DFT results

Within DD-r2SCANH, a Ti substitutional on Y in rhombohedral KYIn2Cl6 in R3 (sublattice concentration 1/4) (remark: doubtful) is found to have a calculated largest spacing between adjacent energy levels near the Fermi level of 4.396 eV.

Within r2SCAN+D3(BJ), a free-standing 2D crystal of rhombohedral HfTeHI in R3m (1 ML) (remark: doubtful) is found to have a VBM depth below vacuum of 4.46 eV.

Within HSE, a (1 1 0)-oriented tetragonal Sc4ZrRh5 surface in P4/mmm (4.5 Å thin film) is found to have a calculated VBM–CBM gap of 0.00 eV.

A neutral P-on-Pt antisite defect in tetragonal BaPt2P2 in I4/mmm (relative to the pure elements, supercell of 25 atoms) was studied in r2SCAN+SOC, where its E_f equals 0.42 eV.

Sr2Cu2Zn in C2/m was studied in HSE, where its N(E) within ~0.4 eV of EF equals 0.432 states/eV per atom, its shear modulus (VRH average) equals 15.84 GPa, its Young's modulus (Voigt–Reuss–Hill average) equals 40.31 GPa, its νH equals 0.272, its longitudinal sound velocity vl (polycrystalline) equals 3.272 km/s and its vt (polycrystal) equals 1.830 km/s.

tetragonal Fe2CoPt2Ni3 in P4mm was studied in GGA-PBEsol, where its N(E) within ~0.4 eV of EF equals 0.915 states/eV per atom, its spin polarization around the Fermi energy equals -52.19 % and its maximum local spin moment equals 2.978 μB.

Within PET-OMat-S (machine-learned potential), triclinic Sc4Hf5ZrCo4 in P1 is found to have a bulk modulus B0 of 90 GPa.

A neutral F vacancy defect (site 1 of 2) in tetragonal Rb2PdAgF6 in I4/mmm (relative to the pure elements, supercell of 30 atoms) was studied in SG4 (remark: doubtful: it includes the strain energy of another functional's geometry), where its E_f equals 2.71 eV.

A neutral Ni interstitial in Ni5GaSe8 in I-4m2 (28-atom cell) was studied in HSE, where its N(E) within ~0.4 eV of EF equals 0.486 states/eV per atom.

A sheet of MnPt3O8 in R-3m (2 layers) was studied in PBEsol+DMFT (remark: not the ground state), where its largest long-lived d-shell local moment in the paramagnetic state equals 3.011 μB and its max. d-shell μ_inst equals 3.193 μB.

The (100) surface of HoVO4 in I41/amd (7.1 Å film) was studied in GGA-PBEsol, where its electron affinity equals 5.69 eV.

A Hf substitutional on Y (13-fold site) in orthorhombic Y6Co2Zn in Immm (sublattice concentration 1/24) was studied in r2SCAN+SOC, where its N(E) within ~0.4 eV of EF equals 0.956 states/eV per atom.